Simulation summary

When AgCuF6Na (space group P42nm) is calculated with r2SCAN meta-GGA, the nearest-neighbour bond length d(Cu–F) is 1.87 Å, the nearest-neighbour bond length d(Ag–F) is 2.09 Å and the nearest-neighbour bond length d(Na–F) is 2.18 Å. We ran r2SCAN meta-GGA on SmRu2Si2 (space group I4/mmm) and found that its nearest-neighbour bond length d(Ru–Si) is 2.37 Å and its nearest-neighbour bond length d(Sm–Ru) is 3.20 Å. When AgCaSrZn (space group F-43m) is calculated with r2SCAN meta-GGA, the nearest-neighbour bond length d(Ca–Ag) is 3.28 Å, the nearest-neighbour bond length d(Sr–Ag) is 3.28 Å and the nearest-neighbour bond length d(Sr–Zn) is 3.28 Å. We ran r2SCAN meta-GGA on RhIr2Cu (space group P4mm) and found that its nearest-neighbour bond length d(Ir–Cu) is 2.63 Å, its nearest-neighbour bond length d(Rh–Cu) is 2.63 Å and its dNN(Ir–Ir) is 2.67 Å. When Hf2Ru5ZnB2 (space group P4/mbm) is calculated with r2SCAN meta-GGA, the nearest-neighbour bond length d(Ru–B) is 2.19 Å, the nearest-neighbour bond length d(Ru–Zn) is 2.60 Å and the nearest-neighbour bond length d(Hf–B) is 2.61 Å. When Al2NbNi (space group P4/mmm) is calculated with r2SCAN meta-GGA, the nearest-neighbour bond length d(Ni–Al) is 2.47 Å and the dNN(Nb–Nb) is 2.86 Å. We ran r²SCAN+U on Ca3FeScSi3O12 (space group Ia-3) and found that its nearest-neighbour bond length d(Si–O) is 1.64 Å, its nearest-neighbour bond length d(Fe–O) is 2.04 Å, its nearest-neighbour bond length d(Sc–O) is 2.08 Å and its nearest-neighbour bond length d(Ca–O) is 2.37 Å. When NiZn (space group C2/m) is calculated with r2SCAN meta-GGA, the nearest-neighbour bond length d(Ni–Zn) is 2.48 Å. When Ba2NiO6Te (space group Fm-3m) is calculated with r²SCAN+U, the nearest-neighbour bond length d(Te–O) is 1.94 Å, the nearest-neighbour bond length d(Ni–O) is 2.12 Å and the nearest-neighbour bond length d(Ba–O) is 2.87 Å. We ran r²SCAN+U on Cl6CsKU (space group P-31c) and found that its nearest-neighbour bond length d(U–Cl) is 2.64 Å, its nearest-neighbour bond length d(K–Cl) is 3.14 Å and its nearest-neighbour bond length d(Cs–Cl) is 3.51 Å. We ran r2SCAN meta-GGA on Ge2La5Te (space group I4/mcm) and found that its nearest-neighbour bond length d(La–Ge) is 3.06 Å and its nearest-neighbour bond length d(La–Te) is 3.53 Å. When BaCaZn17 (space group R3m) is calculated with r2SCAN meta-GGA, the dNN(Zn–Zn) is 2.58 Å, the nearest-neighbour bond length d(Ca–Zn) is 3.15 Å and the nearest-neighbour bond length d(Ba–Zn) is 3.26 Å. We ran r2SCAN meta-GGA on Ba6PdAgAu2 (space group R3) and found that its nearest-neighbour bond length d(Ba–Pd) is 3.20 Å, its nearest-neighbour bond length d(Ba–Au) is 3.30 Å and its nearest-neighbour bond length d(Ba–Ag) is 3.40 Å. When ScV2O4 (space group I41/amd) is calculated with r²SCAN+U, the nearest-neighbour bond length d(Sc–O) is 1.99 Å and the nearest-neighbour bond length d(V–O) is 2.07 Å. When AsCl2PPb4 (space group P2/m) is calculated with r²SCAN+rVV10, the nearest-neighbour bond length d(Pb–P) is 2.89 Å, the nearest-neighbour bond length d(Pb–As) is 2.94 Å and the nearest-neighbour bond length d(Pb–Cl) is 3.16 Å. We ran r²SCAN+U+rVV10 on AgCu2PdCl6 (space group P-1) and found that its nearest-neighbour bond length d(Cu–Cl) is 2.23 Å, its nearest-neighbour bond length d(Pd–Cl) is 2.41 Å and its nearest-neighbour bond length d(Ag–Cl) is 2.60 Å.